| Crystal | Space group | Case | measured | Theory | Remark | Result |
|---|---|---|---|---|---|---|
| AcBC2N2 | C2/c | - | - | PBEsol | - | magnetic moment 0.00 μB/atom |
| CsRh2As2 | I4/mmm | - | - | r2SCAN+rVV10 | - | theoretical density 6.92 g/cc; energy relative to competing phases -138 meV atom⁻¹; atomisation energy per atom 4.43 eV atom⁻¹; density of states at the Fermi level 0.28 per eV per atom |
| Hf8B2As2Te5 | R-3m | - | - | r2SCAN+rVV10 | - | theoretical density 10.23 g/cc; atomisation energy per atom 5.89 eV atom⁻¹; density of states at the Fermi level 0.424 per eV per atom |
| Na3Bi2(PO4)3 | P63/m | - | - | r²SCAN | - | atomic volume 13.8 Å³ per atom |
| Na3CoH6 | Fm-3m | - | - | PBE | - | magnetic moment 0.00 μB/atom |
| LuMn2 | Cmcm | - | - | r²SCAN | - | enthalpy of formation -0.11 eV atom⁻¹ |
| CsMoO2F3 | Imma | - | - | PBE | - | magnetic moment 0.00 μB/atom |
| NaTaO3 | R3c | - | NaTaO3 (perovskite): band gap = 4.0 eV (undoped photocatalyst) | r²SCAN | - | calculated band-gap energy 3.43 eV |
| zinc blende AgBr | - | - | AgBr (cubic, Fm-3m): density = 6473 kg/m³ (293 K); AgBr (phase not stated): smallest direct gap = 4.44 eV (4.2 K, exciton peak plus binding energy, optical absorption) | HSEsol | - | calculated direct band gap 2.23 eV; theoretical density 5.30 g/cc |
| BaBiO2I | Cmcm | gap: HSE06, wavelength: 589, thickness: 500 | - | r2SCAN+rVV10 with independent particles and HSE06's gap | - | ion-clamped dielectric constant within the independent-particle approximation (IPA) 4.50 |
| RbCrMo2O8 | P-3m1 | - | - | r²SCAN | - | largest site-resolved magnetic moment 2.32 μ_B; volume magnetization μ0M 0.00 T; lowest energy among non-FM spin configurations, referenced to FM -5 meV per magnetic atom |
| calcite-type AlBO3 | R-3c | - | - | DD-r2SCANH | - | calculated band-gap energy 10.21 eV |
| ThSe3 | Pnma | - | - | r²SCAN | - | calculated band-gap energy 1.66 eV |
| YHBr2 | P63/mmc | - | - | diffusion Monte Carlo on cohesion (with LDA's fixed nodes, against r2SCAN+rVV10) | - | cohesive energy correction ΔE_coh from diffusion quantum Monte Carlo -0.01 eV atom⁻¹ |
| CrH3TeO6 | R3 | - | - | r²SCAN | - | compression modulus 88 GPa |
| B2 RuAl (110) | - | - | - | r²SCAN | - | workfunction 4.77 eV |
| rock salt MnO | - | - | ordered moment = 4.58 μB (for Mn) | r2SCAN+U | - | largest site-resolved magnetic moment 4.25 μ_B; volume magnetization μ0M 0.00 T; lowest energy among non-FM spin configurations, referenced to FM -71 meV per magnetic atom |
| KNaLu2O4 | R-3m | - | - | r2SCANh | - | calculated direct band gap 5.31 eV; theoretical density 7.02 g/cc; energy relative to competing phases 3 meV atom⁻¹ |
| LiNi3O4 | Cmmm | - | - | r2SCAN+U | the magnetic order is undecided | magnetic moment 0.12 μB/atom |
| U2AsP | P63/mmc | - | - | r²SCAN | - | theoretical density 9.81 g/cc; atomisation energy per atom 5.43 eV atom⁻¹; density of states at the Fermi level 0.461 per eV per atom |
| δ′-SrSiO3 | - | - | SrSiO3 (hexagonal SrSiO3): density = 3.65 g/cm³ (single crystal) | r²SCAN | - | theoretical density 3.98 g/cc; energy relative to competing phases 26 meV atom⁻¹; atomisation energy per atom 6.24 eV atom⁻¹ |
| BaBe2N2 | I4/mcm | - | - | r2SCAN+rVV10 | - | shear modulus G 65 GPa; Young's modulus E 163 GPa |
| ScTi2Nb | Fm-3m | - | - | PBE | - | theoretical density 5.17 g/cc; energy relative to competing phases 136 meV atom⁻¹; atomisation energy per atom 5.28 eV atom⁻¹; density of states at the Fermi level 1.80 per eV per atom |
| Ti5As6 | P-31m | - | - | the RPA on formation and cohesion (on PBEsol's orbitals) | - | RPA atomization energy per atom 4.35 eV atom⁻¹ |
| Si2O3(SO4) | C2 | - | - | r2SCAN0 | - | calculated direct band gap 9.16 eV; theoretical density 2.58 g/cc; energy relative to competing phases -31 meV atom⁻¹ |
| CsIF6 | Cmcm | - | - | PBE | - | calculated direct band gap 4.29 eV |
| KLiYF5 | P21/c | - | - | HSE06 | - | calculated band-gap energy 9.56 eV |
| orthorhombic CaTiO3 | Pnma | - | density = 4.01 g/cm³ (perovskite, specific gravity) | r²SCAN | - | theoretical density 4.05 g/cc; atomisation energy per atom 6.51 eV atom⁻¹ |
| Li2ThN2 | P-3m1 | - | - | r²SCAN | - | magnetic moment 0.00 μB/atom |
| HfNBr | Pmmn | - | - | r2SCAN+rVV10 | - | shear modulus G 33 GPa; Young's modulus E 79 GPa |
| Ca2W2Si2C | I4/mmm | - | - | r²SCAN | - | theoretical density 6.57 g/cc; energy relative to competing phases 119 meV atom⁻¹; atomisation energy per atom 5.57 eV atom⁻¹; density of states at the Fermi level 0.34 per eV per atom |
| Fe2VO5 | C2/c | - | - | a study of an altermagnet's splitting in HSE06 (with PBE+U's k-mesh correction) | - | average altermagnetic splitting ⟨ΔE⟩ from HSE06 0.233 eV |